First-principles data

[binary-encounter-Bethe (BEB) theory on Hartree-Fock orbitals with an ωB97M-V threshold] gaseous SiHF3, name: trifluorosilane (remark: not checked against measurements): k_ion (Maxwellian electrons, kBT = 2 eV) = 9.1e-18 m³/s, k_ion (Maxwellian electrons, kBT = 3 eV) = 1.7e-16 m³/s, k_ion (Maxwellian electrons, kBT = 5 eV) = 2.1e-15 m³/s, k_ion (Maxwellian electrons, kBT = 10 eV) = 1.9e-14 m³/s
[r²SCAN-D4//ωB97X-D3(BJ)] gas-phase dissociative attachment (e + Se(SiH3) → SiH3 + Se⁻) (remark: not checked against measurements): thermodynamic threshold (T = 0 K) = 1.10 eV
[r²SCAN+rVV10] vacuum-separated HfO2 (011) slab containing 3 cation planes and constructed from the nonpolar orthorhombic structure (space group Pbcn), 4.9 x 5.7 x 5.2 Å reference cell for hkl, uncovered surfaces (remark: not checked against measurements; the film left that phase as it relaxed, and what it became depends on the search): bond length averaged over cation layer 1 as counted from each of the two surfaces = 2.010 Å, bond length averaged over cation layer 2 as counted from each of the two surfaces = 2.050 Å
[r2SCAN] wurtzite AlN (P6_3mc, no. 186), Cd(Al), N↑ − N↓ equivalent to 1 μB at q = 0 and 0 μB at q = -1 (remark: such barriers missed their lab check, and real ones can be far lower): Marcus activation energy for hole capture by the defect in charge state -1 = 0.02 eV